Simulation summary

| formula | symmetry | method | remark | result |
|---|---|---|---|---|
| Fm-3m KF (100)/Pm-3m CsPbF₃ (100) junction | - | r²SCAN+rVV10 with HSE06 band edges | - | valence band discontinuity ΔE_v (positive if higher in KF) -4.04 eV; conduction band discontinuity ΔE_c (positive if higher in KF) 1.60 eV |
| Fm-3m SrCl2(111) on P-3m1 TiS2(0001) | - | r²SCAN+rVV10 with HSE06 band edges | - | valence band discontinuity ΔE_v (positive if higher in SrCl₂) -1.50 eV; conduction band discontinuity ΔE_c (positive if higher in SrCl₂) 4.54 eV |
| Tl/InAs (001) interface | - | r2SCAN | - | γ_int 0.561 J/m² |
| GaAs₁₋ₓSbₓ (x = 0.4375)/In₀.₁₈₇₅Al₀.₅₆₂₅Ga₀.₂₅As heterojunction grown on GaAs(001) | - | HSE06 + SOC | - | conduction band discontinuity ΔE_c (positive if higher in In₀.₁₈₇₅Al₀.₅₆₂₅Ga₀.₂₅As) 0.129 eV; valence band discontinuity ΔE_v (positive if higher in GaAs₀.₅₆₂₅Sb₀.₄₃₇₅) 0.848 eV; calculated E_g(GaAs₀.₅₆₂₅Sb₀.₄₃₇₅) 0.866 eV; calculated E_g(In₀.₁₈₇₅Al₀.₅₆₂₅Ga₀.₂₅As) 1.84 eV |
| P6₃/mmc Ti₃Al (0001)/P-3m1 CaO₂H₂ (0001) interface | - | r²SCAN+rVV10 | - | shortest distance across the interface 2.06 Å; interface dipole Δ 3.20 eV |
| Bi2Se3 on WSi2N4 | - | r²SCAN+rVV10 | - | interlayer binding energy 16.1 meV Å⁻²; d_interlayer 3.39 Å; interface dipole Δ 0.123 eV |
| Fm-3m Pt (100)/F-43m AlSb (100) interface | - | r²SCAN+rVV10 | this method failed a lab check: work of separation | interfacial work of separation 4.03 J/m² |
| Fm-3m LiCl (100)/4H SiC (11-20) interface | - | r²SCAN+rVV10 | - | interfacial work of separation 1.10 J/m²; shortest distance across the interface 2.09 Å; interface dipole Δ -2.04 eV |
| Fd-3m ZnGa₂O₄ (100)/F-43m SiC (100) junction, lattice match 2 | - | r²SCAN+rVV10 with HSE06 band edges | - | valence band discontinuity ΔE_v (positive if higher in ZnGa₂O₄) -2.38 eV; conduction band discontinuity ΔE_c (positive if higher in ZnGa₂O₄) -0.184 eV |
| Ga3BAs4 | I-42m | r2SCAN | - | calculated smallest valence-to-conduction band separation at the same k-point 1.23 eV |
| Fm-3m SrO (100)/Fm-3m BaO (100) junction, lattice match 2 | - | r²SCAN+rVV10 with HSE06 band edges | - | valence band discontinuity ΔE_v (positive if higher in SrO) -0.929 eV; conduction band discontinuity ΔE_c (positive if higher in SrO) 0.619 eV |
| Au on Ga2AsSb(001) | - | r2SCAN | - | γ_int 0.310 J/m² |
| P42/mnm MnO2(100) on P42/nmc HfO2(100) | - | r²SCAN+rVV10 with HSE06 band edges | - | valence band discontinuity ΔE_v (positive if higher in MnO₂) 0.524 eV; conduction band discontinuity ΔE_c (positive if higher in MnO₂) -4.01 eV |
| I41/a ZrGeO4(001) on Pbam Pb3O4(100) | - | r²SCAN+rVV10 with HSE06 band edges | - | valence band discontinuity ΔE_v (positive if higher in ZrGeO₄) -1.52 eV; conduction band discontinuity ΔE_c (positive if higher in ZrGeO₄) 2.56 eV |
| In₀.₅₆₂₅Al₀.₀₆₂₅Ga₀.₃₇₅As/InₓAl₁₋ₓAs (x = 0.8125) heterojunction grown on InP(001) | - | HSE06 + SOC | - | conduction band discontinuity ΔE_c (positive if higher in In₀.₈₁₂₅Al₀.₁₈₇₅As) 0.0617 eV; valence band discontinuity ΔE_v (positive if higher in In₀.₅₆₂₅Al₀.₀₆₂₅Ga₀.₃₇₅As) -0.00193 eV; calculated E_g(In₀.₅₆₂₅Al₀.₀₆₂₅Ga₀.₃₇₅As) 0.691 eV; calculated E_g(In₀.₈₁₂₅Al₀.₁₈₇₅As) 0.751 eV |
| P4/mmm TiAl (110)/P4₂/mnm ZnSb₂O₆ (100) interface | - | r²SCAN+rVV10 | - | shortest distance across the interface 1.79 Å; interface dipole Δ -1.96 eV |
| Cmc21 MoP2(111) on Fm-3m CaS(100), fit 2 | - | r²SCAN+rVV10 | - | shortest distance across the interface 2.68 Å; interface dipole Δ 1.30 eV |
| 4H-SiC/La₀.₆P₀.₄O₁.₉ interface | - | dielectric-dependent PBE0 | a learned potential made the glass | calculated E_g (insulator) 7.24 eV |
| P6₃/mmc Cr₂AlC (0001)/Fm-3m CaO (100) interface | - | r²SCAN+rVV10 | this method failed a lab check: work of separation | interfacial work of separation 1.14 J/m² |
| Pnma Co₂Si (001) on a F-43m SiC (110) substrate | - | r²SCAN+rVV10 with HSE06 band edges | this method failed a lab check: a barrier's change between two metals on one substrate | Φ_Bn 0.790 eV; Φ_Bp 1.43 eV |
| Pnma Sb₂Se₃ (100)/P2₁/c LaTaO₄ (100) interface | - | r²SCAN+rVV10 | - | interfacial work of separation 0.356 J/m²; shortest distance across the interface 2.07 Å; interface dipole Δ 0.597 eV |
| PbHg₄Zn₄Sn₃O₁₆ | P2 | r2SCAN | - | magnetic moment per atom 0.00 μB/atom |
| Fm-3m Pt (111)/P6/mmm TaB₂ (0001) interface, lattice match 3 | - | r²SCAN+rVV10 | - | interfacial work of separation 6.04 J/m²; shortest distance across the interface 2.51 Å; work function difference (Pt minus TaB₂) 0.895 eV |
| Pnnm FeSe₂ (001)/P4₂/mnm SnO₂ (101) interface | - | r²SCAN+rVV10 | - | interfacial work of separation 1.26 J/m²; shortest distance across the interface 1.83 Å; interface dipole Δ -1.40 eV |